DFT results

We ran HSE06 hybrid DFT on a Si dangling bond (backed by three O) with added F near the interface of SiO2 on Si0.5Ge0.5(001) strained to Si (in the amorphous SiO2, 3.2 Å away from interface 2) (remark: one site in one model) and found that its net spin moment (charge state 0) is 0.00 μB, its length of the F atom's shortest bond, to Si (charge state 0) is 1.575 Å and its intrinsic atomic orbital (IAO) charge of the F atom (charge state 0) is -0.55 e.
We ran HSE06 hybrid DFT on a Si dangling bond (backed by three Si) with B in place of the Si near the interface of SiO2 on Si0.75Ge0.25(001) strained to Si (Si0.75Ge0.25 side of interface 2, d = 0.8 Å) (remark: one site in one model) and found that its net spin moment (charge state -1) is 1 μB, its length of the B atom's shortest bond, to Si (charge state -1) is 2.031 Å, its intrinsic atomic orbital (IAO) charge of the B atom (charge state -1) is -0.69 e and its largest Hirshfeld spin of one atom, on B (charge state -1) is 0.40 μB.
We ran HSE06 hybrid DFT on V_O–N complex near the a-HfO2/a-In2O3 interface (in the amorphous In2O3, 6.5 Å away from interface 1) (remark: one site in one model; the defect moves or rebonds away from this site; its depth differs with its charge) and found that its net spin moment (charge state +5) is 0.00 μB, its length of the N atom's shortest bond, to O (charge state +5) is 1.223 Å and its intrinsic atomic orbital (IAO) charge of the N atom (charge state +5) is 0.37 e.
When an O vacancy with added 2 H near the interface of Al2O3 on As-terminated In0.5Ga0.5As(001) (1.0 Å into the amorphous Al2O3 from interface 1, the upper As-terminated (001) face of In0.5Ga0.5As against Al2O3) is calculated with HSE06 hybrid DFT (remark: one site in one model; the passivant doesn't stay bonded at the defect), the net spin moment (charge state +2) is 0.00 μB.
When an O vacancy with added F near the interface of SiO2 on 4H-SiC(11-20) (0.6 Å into the amorphous SiO2 from interface 1) is calculated with HSE06 hybrid DFT (remark: one site in one model), the net spin moment (charge state +1) is 0.00 μB, the length of the F atom's shortest bond, to Si (charge state +1) is 1.744 Å and the intrinsic atomic orbital (IAO) charge of the F atom (charge state +1) is -0.43 e.
When an Al vacancy near the interface of pseudomorphic Al0.25Ga0.75N on GaN(0001) (1.0 Å into the Al0.25Ga0.75N from interface 2, the N face, (000-1), of GaN against Al0.25Ga0.75N, at a site bonded to 4 N) is calculated with HSE06 hybrid DFT (remark: one site in one model; a broken-symmetry spin state), the net spin moment (charge state +1) is 0.00 μB, the shortest distance across the vacancy, N-N (charge state +1) is 3.58 Å and the largest Hirshfeld spin of one atom, on N (charge state +1) is -0.76 μB.